With r²SCAN, we obtain for Ba4Zn2Bi3P (Cm) a me* of 0.72 m0. Calculations on YZr3N4 (Pm-3m) with HSE (remark: doubtful: it includes the strain energy of another functional's geometry) yield an enthalpy of formation of -1.86 eV per atom. Calculations on zinc-blende SnC (F-43m) with PET-OMAD-S (machine-learned potential) yield a mean κ_lat (T = 300 K) of 143.9 W/(m·K) and a directionally averaged lattice thermal conductivity at 300 K without isotope scattering of 255.2 W/(m·K). Calculations on V3Mo2 (I4/mmm) with PET-OMAD-S (machine-learned potential) yield an enthalpy of formation of -0.11 eV per atom.